First-principles data

| formula | space group | case | functional | remark | result |
|---|---|---|---|---|---|
| Re₂SbO₆ | C2/c | crystal structure from r²SCAN, cell edges b, c, a in order of increasing length | PBEsol + Boltzmann transport with a constant mean free path | not checked against measurements | transverse orbital magnetoresistance Δρ/ρ (averaged over three axes, with field times mean free path at 100 T nm) 1.5 %; transverse orbital magnetoresistance Δρ/ρ (averaged over three axes, with field times mean free path at 1000 T nm) 44 %; longitudinal orbital magnetoresistance Δρ/ρ (averaged over three axes, with field times mean free path at 100 T nm) 0.65 %; longitudinal orbital magnetoresistance Δρ/ρ (averaged over three axes, with field times mean free path at 1000 T nm) 13 % |
| bare Ru(0001) | - | reaction AlMe3 → AlMe2* + Me* (AlMe3 = trimethylaluminium) at a full inhibitor layer of (dimethylamino)trimethylsilane (bound by SiMe3(NMe2) → SiC5H14N* + ½ H2; 1.9 per nm²), less one molecule per cell,, 1.57 nm² cell | optB88-vdW//r2SCAN+rVV10 | not checked against measurements; from a constrained structure, not a true saddle | transition-state energy (relative to the separated reactants) -1.82 eV |
| amorphous In-Ga-Zn oxide (In:Ga:Zn = 4:2:3) | - | O atom (bonded to 3 In and 1 Zn; 3.03 Å from the defect) at an O vacancy holding one H (charge +1; as H on metal; the missing O was bonded to 3 In and 1 Zn; nearest metals In at 1.9 Å, Zn at 2.0 Å, In at 2.5 Å, In at 3.1 Å and Zn at 3.5 Å) | r2SCAN meta-GGA | such values missed their lab check; a learned potential made the glass | quadrupole coupling C_Q of ¹⁷O -3.51 MHz; field-gradient asymmetry η 0.71 |
| sinoite (Si₂ON₂) | - | Ni interstitial (Niᵢ) | HSE06 hybrid DFT | a lower state may be missing; less sure for a partly filled d or f shell; the host's gap may be too narrow; this method missed its lab check | transition level above valence band (-1/-2) 5.24 eV; transition level below conduction band (-1/-2) 1.35 eV |
| [Ir(OH)₄(H₂O)₂]⁻ = [Ir(OH)₅(H₂O)]²⁻ + H⁺ (aqueous) | - | - | LC-ωPBE-D3(BJ)/SMD//B3LYP-D4 with no outer waters and a literature proton hydration energy | the same calculation in ωB97M-V/SMD missed its lab check; the method's mean absolute error on like measurements is 4.1 log units | pKa at 25 °C 15.9 |
| an isolated pair of neutral Na and Cd atoms | - | lowest electronic state found, relative to the separate atoms | scalar-relativistic PBE0 | not checked against measurements | interaction energy (1.8 Å apart) 4.618 eV; interaction energy (2 Å apart) 2.456 eV; interaction energy (2.2 Å apart) 1.268 eV; interaction energy (2.4 Å apart) 0.597 eV; interaction energy (2.6 Å apart) 0.223 eV; interaction energy (2.8 Å apart) 0.022 eV |
| O/h-BN (one atom on a free-standing monolayer with a single B vacancy) | - | - | transition-state theory on HSE06-D3(BJ) on r2SCAN+rVV10 geometries | not checked against measurements; a lower path may be missing; only between two bound sites, not for getting free; leaving the opening costs more; rough, by a factor of ten or more; no tunnelling | log10 of the rate of crossing the barrier through the sheet in s⁻¹ (from where it lands, 25 °C) 5.4; log10 of the rate of crossing the barrier through the sheet in s⁻¹ (from where it lands, 400 °C) 9.6 |
| oxygen vacancy near the a-HfO₂/a-InGa₃Zn₂O₈ interface | - | layer: amorphous InGa₃Zn₂O₈, distance from interface 2: 6.3 Å, bonded atoms: 3 Ga + 1 Zn | HISS | one site in one model; the glass itself may hold the carrier; a nearby site is lower; a lower state of another sort isn't counted; a lower structure may be missing; the same calculation in HSE06 missed its lab check | transition level above valence band of amorphous InGa3Zn2O8 (+2/0) 2.96 eV |
| amorphous InGaZnO4 of low density (4.75 g/cm³) | - | Ga atom (bonded to 4 O; 3.29 Å from the defect) at interstitial H (charge -1; as H on metal; nearest metals Ga at 1.6 Å, Zn at 2.4 Å, Ga at 3.3 Å, Zn at 3.4 Å and Zn at 3.5 Å) | HSE06 on r2SCAN geometries | such values missed their lab check; a learned potential made the glass; usually not the lowest form at this charge | quadrupole coupling C_Q of ⁷¹Ga -19.0 MHz |
| *MoO(NH₃) → *MoO + *NH₃ on β-Mo₂N(001) (Mo/N-terminated) | - | - | harmonic transition-state theory on r2SCAN+rVV10//rev-vdW-DF2 | the same calculation in rev-vdW-DF2 missed its lab check on barriers | log10 of the forward rate constant in s⁻¹ (200 °C) 0.9; log10 of the forward rate constant in s⁻¹ (300 °C) 3.1; log10 of the forward rate constant in s⁻¹ (400 °C) 4.6 |
| P21/c ZrO₂ co-doped with 6.25% La and 6.25% Al on the cation sublattice, charge-compensated by vacancies on 3.12% of O sites | - | fully relaxed, single Zr₂₈La₂Al₂O₆₂ SQS | HSE06 hybrid DFT | not checked against measurements | mean optical permittivity 4.38 |
| bare Mo(110) versus dried amorphous SiO2, with strained, exposed Si and 1.4 free OH per nm² | - | initial uptake of MoCl5 after the inhibitor (dimethylamino)trimethylsilane (100 Pa; a layer with a one-molecule gap in each cell wherever it stays, which leaves dried SiO2 with none), precursor gas at 10 Pa | transition-state theory on rev-vdW-DF2//r2SCAN+rVV10 (no better than guessing on published processes) | this method missed its lab check on sticking probabilities; first steps on ideal surfaces, not a film's selectivity; one patch of a glass that a learned potential made; the slab has a lower form; this approach missed its lab check on selectivity; uptake on Mo(110) may be too high; uptake on dried SiO2 may be too high | log10 of the uptake rate on Mo(110) over that on dried SiO2 (250 °C) 0.0; log10 of the uptake rate on Mo(110) over that on dried SiO2 (400 °C) 0.0 |
| zinc-blende SiGe | - | Fe interstitial (Feᵢ), an ordered alloy, charge +1, spin 3/2, about C3v symmetry, nucleus: Ge with 4 Si at 2.38 to 2.40 Å, 4.89 Å from the atom with the most spin | r2SCAN on HSE06 geometries | - | net spin on the atom (in its Voronoi cell) 0.032 electrons |
| H–Si(100)(2×1) with one Si–H bond per dimer atom | - | C atom (in C11H21O2; bonded to H, O and 2 C) of reacted 2,2,6,6-tetramethyl-3,5-heptanedione (enol) (turned into C11H21O2 (with H from the slab, on Si)), adsorbate coverage of 0.42 per nm² | r2SCAN ΔSCF on r2SCAN+rVV10 geometries | not checked against measurements; other products may be lower | core-level C 1s binding-energy shift (relative to C bonded to O and 2 C in gaseous Hthd, 1.25, 1.43 and 1.53 Å from its heavy neighbours) -1.53 eV; initial-state part of the C 1s shift (relative to C bonded to O and 2 C in gaseous Hthd, 1.25, 1.43 and 1.53 Å from its heavy neighbours) -0.24 eV; final-state (screening) part of the C 1s shift (relative to C bonded to O and 2 C in gaseous Hthd, 1.25, 1.43 and 1.53 Å from its heavy neighbours) -1.29 eV |
| Si₅₂N₅₆H₁₆ model of Si-rich a-SiN:H with 13% hydrogen content | - | reaction Si-N + H2O → Si-OH + H-N of one molecule with one Si-N bond, at one 1.75 Å bond picked for a low transition state, with the attacked Si bonded to 3 N and 1 Si, and the leaving N to 1 H and 2 Si at angles of 109° and 123° to the bond | PBE0-D3(BJ) on r2SCAN+rVV10 geometries | the glass is a bond-switching model; the attacked bond doesn't fully break | theoretical gap of the cell at Γ (at the transition state) 3.99 eV; theoretical gap of the cell at Γ (in the product) 3.97 eV |
| P42/nmc tetragonal HfO₂, Ca on 6.25% of cation sites, compensating O vacancies on 3.12% of O sites | - | film constrained in plane to the (001) net of the polar phase, biaxially strained by 0%, own lowest-energy orientation, alloy modeled by one Hf₃₀Ca₂O₆₂ SQS | r2SCAN+rVV10 | not checked against measurements; the tetragonal cell is distorted, and is tetragonal only on average | shortest edge of the pseudocubic cell 5.023 Å; middle edge of the pseudocubic cell 5.079 Å; longest edge of the pseudocubic cell 5.241 Å |
| zinc-blende SiC | - | Ag on the Si site (Ag(Si)), neutral defect with 3 unpaired electrons, concentration 1 × 10²⁰ cm⁻³ | r2SCAN + T-matrix and Boltzmann transport | this method missed its lab check; leaves out scattering by the defect's spin or reorientation; may not be converged in the phonon mesh | lattice thermal conductivity at 300 K (free paths limited by boundaries to 20 nm) 29.9 W/(m K); lattice thermal conductivity at 300 K (free paths limited by boundaries to 100 nm) 65.4 W/(m K); lattice thermal conductivity at 300 K (free paths limited by boundaries to 1000 nm) 104 W/(m K) |
| amorphous Si3N4 with 4.3 NH2 and 4.3 NH per nm² | - | reaction N-H* + Mo(NtBu)2(NMe2)2 → N-Mo(NtBu)2(NMe2)* + HNMe2 (Mo(NtBu)2(NMe2)2 = bis(tert-butylimido)bis(dimethylamido)molybdenum) at a full inhibitor layer of acetic acid (bound by AcOH + NH2* → C2H3O2* + NH3; 4.3 per nm²), 1.16 nm² cell | HSE06-D3(BJ)//r2SCAN+rVV10 | not checked against measurements; an unconfirmed saddle; its edge-sharing tetrahedra may be unusually reactive; one patch of a glass that a learned potential made; the slab has a lower form | transition-state energy (relative to the separated reactants) 1.43 eV; shift of the transition-state energy by the inhibitor (inhibited less uninhibited surface, each at its best site) 1.93 eV |
| a-InZnO (In:Zn = 1:3) | - | O atom (bonded to 1 In and 3 Zn at 1.96 to 2.10 Å), melt-quench model no. 2, without defects | HSE06 on r2SCAN geometries | such values missed their lab check; a learned potential made the glass | quadrupole coupling C_Q of ¹⁷O 3.60 MHz |
| Hf-doped wurtzite GaN with Hf on 12.5% of cation sites and charge-compensating vacancies on 4.17% of cation sites | - | unstressed single-domain crystal, disorder represented by a single Ga₄₀Hf₆N₄₈ quasirandom cell | DFT-LDA | not checked against measurements | elastic constant C11 305 GPa; elastic constant C12 135 GPa; elastic constant C13 106 GPa; elastic constant C33 290 GPa; elastic constant C44 82 GPa |
| interstitial H near the interface of amorphous HfO2 on amorphous InGaZnO4 | - | 1.3 Å into the amorphous HfO2 from interface 1, bonded to 1 O at charge +1, bonded to 2 Hf at charge -1 | HSE06 hybrid DFT | one site in one model; its depth differs with its charge | net spin moment (charge state -1) 0.00 μB; length of the H atom's shortest bond, to Hf (charge state -1) 1.927 Å; intrinsic atomic orbital (IAO) charge of the H atom (charge state -1) -0.29 e |
| gas-phase dissociation APTES → CH3CH2OSi(CH2CH2CH2)(OCH2CH3)2 + NH2 | - | parent molecule: (3-aminopropyl)triethoxysilane | B2GP-PLYP-D3(BJ)//ωB97X-D3(BJ) | not checked against measurements | bond dissociation energy at 0 K 3.54 eV |
| hydroxylated monoclinic ZrO₂ (-111) surface with a bridging OH density of 4.5 nm⁻² | - | reaction OH* + EtOH → OEt* + H2O (EtOH = ethanol), 10 Pa gas pressure, 1.33 nm² cell | transition-state theory on HSE06-D3(BJ)//r2SCAN+rVV10 | r2SCAN+rVV10 missed its lab check on sticking probabilities; an upper limit; includes a rearrangement of the surface; no saddle was found | log10 of the net rate per site in s⁻¹, ignoring competing reactions (150 °C) 4.6; log10 of the net rate per site in s⁻¹, ignoring competing reactions (250 °C) 4.5; log10 of the net rate per site in s⁻¹, ignoring competing reactions (350 °C) 4.5; log10 of the net rate per site in s⁻¹, ignoring competing reactions (450 °C) 4.4 |
| isolated system of one neutral titanium atom and one neutral tungsten atom | - | lowest-energy electronic solution found, head-on encounter, energy as ECM | scalar-relativistic MP2 | not checked against measurements; lacks spin-orbit coupling, which matters here; far from CCSD(T), as second order isn't enough | distance of closest approach (at 1 eV) 1.499 Å; distance of closest approach (at 3 eV) 1.463 Å; distance of closest approach (at 10 eV) 1.377 Å; distance of closest approach (at 30 eV) 1.240 Å |